{"formula": "ordered CaS₀.₂₅Se₀.₅Te₀.₂₅", "sg": "P4̄m2", "xc": "PET-OMAD-S (machine-learned potential)", "wavenumber of the lowest-lying optical phonon at the Brillouin zone centre (negative if imaginary) [cm-1]": 39.30}
{"formula": "Nb₂TaTi", "sg": "F4̄3m", "xc": "PET-OMat-S (machine-learned potential)", "wavenumber of the lowest-lying optical phonon at the Brillouin zone centre (negative if imaginary) [cm-1]": 87.73}
{"formula": "C₄GeHfTi₂", "sg": "P3m1", "xc": "PET-OMat-S (machine-learned potential)", "wavenumber of the lowest-lying optical phonon at the Brillouin zone centre (negative if imaginary) [cm-1]": 76.59, "mean κ_lat (T = 300 K) [W/m·K]": 22.10, "κ_ph(300 K) perpendicular to the c axis [W/m·K]": 28.75, "c-axis phonon thermal conductivity κ_ph at room temperature [W/m·K]": 8.784, "average κ_L at room temperature (isotopically pure) [W/m·K]": 23.91}
{"formula": "K₂PtSe₂", "sg": "Immm", "case": "+1.5% shear, axes [100] and [010]", "xc": "r2SCAN", "wavenumber of the lowest-lying optical phonon at the Brillouin zone centre (negative if imaginary) [cm-1]": 65.42, "average high-frequency dielectric constant": 5.506, "long-wavelength refractive index n_∞ averaged over polarisation directions": 2.346}
{"formula": "Y2BiO2", "sg": "I4/mmm", "xc": "PBEsol", "wavenumber of the lowest-lying optical phonon at the Brillouin zone centre (negative if imaginary) [cm-1]": 62.15}
{"formula": "GaRh₂Ta", "sg": "I4/mmm", "xc": "PBEsol", "wavenumber of the lowest-lying optical phonon at the Brillouin zone centre (negative if imaginary) [cm-1]": 126.7, "ρ_ph(300 K) in the ab plane [μΩ·cm]": 72.05, "phonon resistivity ρ_ph parallel to c at room temperature [μΩ·cm]": 14.37, "λ_e-ph": 0.284, "electronic mean free path at room temperature [nm]": 9.242}
{"formula": "ordered CdS₀.₅Se₀.₂₅Te₀.₂₅", "sg": "Amm2", "xc": "r2SCAN", "wavenumber of the lowest-lying optical phonon at the Brillouin zone centre (negative if imaginary) [cm-1]": 31.14}
{"formula": "CaO₆SnY₂", "sg": "R3", "xc": "r2SCAN+D3(BJ)", "wavenumber of the lowest-lying optical phonon at the Brillouin zone centre (negative if imaginary) [cm-1]": 153.1, "average high-frequency dielectric constant": 3.760, "long-wavelength refractive index n_∞ averaged over polarisation directions": 1.939, "optical birefringence (extraordinary minus ordinary)": -0.052}
{"formula": "AlBiBrS₄Sb", "sg": "Cm", "xc": "SevenNet-l3i5+D3(BJ) (machine-learned potential)", "wavenumber of the lowest-lying optical phonon at the Brillouin zone centre (negative if imaginary) [cm-1]": 40.47}
{"formula": "ZnCdSn2P3As", "sg": "P1", "case": "+1% biaxial strain in the (001) plane", "xc": "r2SCAN", "wavenumber of the lowest-lying optical phonon at the Brillouin zone centre (negative if imaginary) [cm-1]": 66.35}
{"formula": "P₂PbSi", "sg": "I4̄2d", "case": "at the lattice parameters of CdSiP₂", "xc": "PET-OMAD-S (machine-learned potential)", "wavenumber of the lowest-lying optical phonon at the Brillouin zone centre (negative if imaginary) [cm-1]": -103.9}
{"formula": "GaHg₃Sr", "sg": "I4mm", "xc": "PBEsol", "wavenumber of the lowest-lying optical phonon at the Brillouin zone centre (negative if imaginary) [cm-1]": 24.97}
{"formula": "In2Ga2P3As", "sg": "R3m", "xc": "PET-OMat-S (machine-learned potential)", "wavenumber of the lowest-lying optical phonon at the Brillouin zone centre (negative if imaginary) [cm-1]": 39.45}
{"formula": "NbP₂Ti", "sg": "P3̄m1", "xc": "HISS", "wavenumber of the lowest-lying optical phonon at the Brillouin zone centre (negative if imaginary) [cm-1]": 225.2}
{"formula": "Cu₂Mg₃Rh", "sg": "P4/mmm", "xc": "LDA", "wavenumber of the lowest-lying optical phonon at the Brillouin zone centre (negative if imaginary) [cm-1]": 109.2}
{"formula": "ordered In₀.₂₅Ga₀.₇₅P₀.₇₅Sb₀.₂₅", "sg": "P3m1", "case": "-0.8% biaxial strain parallel to (112̄0)", "xc": "r2SCAN", "wavenumber of the lowest-lying optical phonon at the Brillouin zone centre (negative if imaginary) [cm-1]": 43.70}
{"formula": "NiSr", "sg": "P6₃/mmc", "xc": "HSE06", "wavenumber of the lowest-lying optical phonon at the Brillouin zone centre (negative if imaginary) [cm-1]": 35.50}
{"formula": "ordered Sc₀.₈Ga₀.₂N", "sg": "R3̄m", "xc": "PET-MAD-S 1.6 (machine-learned potential)", "wavenumber of the lowest-lying optical phonon at the Brillouin zone centre (negative if imaginary) [cm-1]": 98.00, "mean κ_lat (T = 300 K) [W/m·K]": 9.018, "κ_ph(300 K) perpendicular to the c axis [W/m·K]": 11.06, "c-axis phonon thermal conductivity κ_ph at room temperature [W/m·K]": 4.933, "average κ_L at room temperature (isotopically pure) [W/m·K]": 9.040}
{"formula": "α-CF₄", "case": "P = 4 GPa", "xc": "r2SCAN+D3(BJ)", "wavenumber of the lowest-lying optical phonon at the Brillouin zone centre (negative if imaginary) [cm-1]": 73.88}
{"formula": "BeCd₃S₄", "sg": "P4̄3m", "xc": "r2SCAN", "wavenumber of the lowest-lying optical phonon at the Brillouin zone centre (negative if imaginary) [cm-1]": 56.54, "mean κ_lat (T = 300 K) [W/m·K]": 7.841, "average κ_L at room temperature (isotopically pure) [W/m·K]": 8.152}
{"formula": "MgO₄Sc₂", "sg": "Cmcm", "xc": "r2SCAN", "wavenumber of the lowest-lying optical phonon at the Brillouin zone centre (negative if imaginary) [cm-1]": -43.10, "average high-frequency dielectric constant": 4.160, "long-wavelength refractive index n_∞ averaged over polarisation directions": 2.040}
{"formula": "In2Si2S3O3", "sg": "P1", "case": "+1% uniaxial strain along [001]", "xc": "PET-MAD-S 1.6 (machine-learned potential)", "wavenumber of the lowest-lying optical phonon at the Brillouin zone centre (negative if imaginary) [cm-1]": 59.82}
{"formula": "CrV₅", "sg": "P4/mmm", "case": "at the lattice parameters of Ta₅Cr", "xc": "r2SCAN", "remark": "doubtful", "wavenumber of the lowest-lying optical phonon at the Brillouin zone centre (negative if imaginary) [cm-1]": 54.89}
{"formula": "kesterite Ag₂SnTe₄Zn", "case": "+0.75% biaxial strain parallel to (001)", "xc": "SOGGA", "wavenumber of the lowest-lying optical phonon at the Brillouin zone centre (negative if imaginary) [cm-1]": 27.91}